Simulation summary

| Compound | System | Theory | Result |
|---|---|---|---|
| second intermediate in the aqueous oxidation of the Si-Ge bond of SiH(OH)2-GeH3 (a cluster model of SiGe) by H2O2 | 3 further explicit waters, etchant at 1 mol/L, multistep oxidation; at this point: adduct | ωB97M-V/SMD//B3LYP-D4 | Wiberg bond index (WBI) for the Si-Ge bond to the departing group 0.89; central Si atomic charge (IAO) 1.24 e; net atomic charge of the leaving Ge from IAO population analysis 0.15 e |
| second intermediate (Int2) for HF<sub>2</sub>⁻ attack on Si(GeH<sub>3</sub>)<sub>3</sub>-GeH<sub>3</sub> (a cluster representing SiGe) leading to Si–Ge bond rupture in water | 3 further explicit waters, etchant at 1 mol/L, associative path; at this point: with the bond broken and a new group on the center | ωB97M-V/SMD//B3LYP-D4 | Wiberg bond index (WBI) for the Si-Ge bond to the departing group 0.06; central Si atomic charge (IAO) 0.62 e; net atomic charge of the leaving Ge from IAO population analysis -0.31 e; Wiberg index of the Si–F bond just formed 0.53 |
| the first transition state in the aqueous oxidation of the Si-Ge bond of Si(GeH3)2(OH)-GeH3 (a cluster model of SiGe) by HO2⁻ | 3 further explicit waters, etchant at 1 mol/L, multistep oxidation; at this point: Si-O forms | ωB97M-V/SMD//B3LYP-D4 | Wiberg bond index (WBI) for the Si-Ge bond to the departing group 0.92; central Si atomic charge (IAO) 0.70 e; net atomic charge of the leaving Ge from IAO population analysis 0.17 e; WBI(Si–O, forming) 0.16 |
| transition state in the aqueous oxidation of the Si-Ge bond of SiH2(GeH3)-GeH3 (a cluster model of SiGe) by H2O2 with H3O⁺ | 3 further explicit waters, etchant at 1 mol/L, its parts already together, one-step oxidation; at this point: Si-O forms, Ge-O forms, Si-Ge breaks, O-O breaks and 2 H transfers | ωB97M-V/SMD//B3LYP-D4 | Wiberg bond index (WBI) for the Si-Ge bond to the departing group 0.82; central Si atomic charge (IAO) 0.56 e; net atomic charge of the leaving Ge from IAO population analysis 0.19 e; WBI(Si–O, forming) 0.37 |
| first intermediate in the aqueous cleavage of the Si-Ge bond of Si(SiH3)2(OH)-GeH3 (a cluster model of SiGe) by F⁻ | 3 further explicit waters, etchant at 1 mol/L, associative path; at this point: adduct | ωB97M-V/SMD//B3LYP-D4 | Wiberg bond index (WBI) for the Si-Ge bond to the departing group 0.70; central Si atomic charge (IAO) 0.83 e; net atomic charge of the leaving Ge from IAO population analysis -0.03 e; Wiberg index of the Si–F bond just formed 0.38 |
| second transition state for cleavage of the Si–Ge bond in the SiGe cluster model Si(GeH<sub>3</sub>)(OH)<sub>2</sub>-GeH<sub>3</sub> by NH<sub>2</sub>O⁻ in water | 3 further explicit waters, etchant at 1 mol/L, associative path; at this point: Si-Ge breaks | ωB97M-V/SMD//B3LYP-D4 | Wiberg bond index (WBI) for the Si-Ge bond to the departing group 0.32; central Si atomic charge (IAO) 1.43 e; net atomic charge of the leaving Ge from IAO population analysis -0.29 e |
| first transition state in the aqueous cleavage of the Si-Ge bond of Si(OSiH3)3-GeH3 (a cluster model of SiGe under its native oxide) by HF2⁻ | 3 further explicit waters, etchant at 1 mol/L, associative path; at this point: Si-F forms | ωB97M-V/SMD//B3LYP-D4 | Wiberg bond index (WBI) for the Si-Ge bond to the departing group 0.89; central Si atomic charge (IAO) 1.54 e; net atomic charge of the leaving Ge from IAO population analysis 0.17 e; WBI(Si–F, forming) 0.17 |
| second transition state for cleavage of the Si–Ge bond in the SiGe cluster model Si(GeH<sub>3</sub>)F<sub>2</sub>-GeH<sub>3</sub> by OH⁻ in water | 3 further explicit waters, etchant at 1 mol/L, associative path; at this point: Si-Ge breaks | ωB97M-V/SMD//B3LYP-D4 | Wiberg bond index (WBI) for the Si-Ge bond to the departing group 0.22; central Si atomic charge (IAO) 1.57 e; net atomic charge of the leaving Ge from IAO population analysis -0.33 e |
| transition state of the first step in aqueous-phase Si-Ge cleavage of the SiGe model compound SiH(OH)<sub>2</sub>-GeH<sub>3</sub> by H2O | 3 further explicit waters, in pure water, associative path; at this point: Si-O forms | ωB97M-V/SMD//B3LYP-D4 | Wiberg bond index (WBI) for the Si-Ge bond to the departing group 0.91; central Si atomic charge (IAO) 1.26 e; net atomic charge of the leaving Ge from IAO population analysis 0.15 e; WBI(Si–O, forming) 0.21 |
| 1st TS for Si-Ge cleavage with OH⁻(aq) as the etching species and the Si(SiH<sub>3</sub>)<sub>2</sub>(OH)-GeH<sub>3</sub> cluster standing in for SiGe | 3 further explicit waters, etchant at 1 mol/L, direct path with no adduct; at this point: Si-O forms and Si-Ge breaks | ωB97M-V/SMD//B3LYP-D4 | Wiberg bond index (WBI) for the Si-Ge bond to the departing group 0.88; central Si atomic charge (IAO) 0.64 e; net atomic charge of the leaving Ge from IAO population analysis 0.12 e; WBI(Si–O, forming) 0.12 |
| the first transition state in the aqueous cleavage of the Si-Ge bond of Si(OH)3-GeH3 (a cluster model of SiGe) by OH⁻ | 3 further explicit waters, etchant at 1 mol/L, associative path; at this point: Si-O forms and H transfer | ωB97M-V/SMD//B3LYP-D4 | Wiberg bond index (WBI) for the Si-Ge bond to the departing group 0.88; central Si atomic charge (IAO) 1.56 e; net atomic charge of the leaving Ge from IAO population analysis 0.13 e; WBI(Si–O, forming) 0.17 |
| the first transition state in the aqueous cleavage of the Si-Ge bond of Si(GeH3)(OH)2-GeH3 (a cluster model of SiGe) by HF2⁻ | no further explicit waters, etchant at 1 mol/L, associative path; at this point: Si-F forms | ωB97M-V/SMD//B3LYP-D4 | Wiberg bond index (WBI) for the Si-Ge bond to the departing group 0.90; central Si atomic charge (IAO) 1.20 e; net atomic charge of the leaving Ge from IAO population analysis 0.15 e; WBI(Si–F, forming) 0.19 |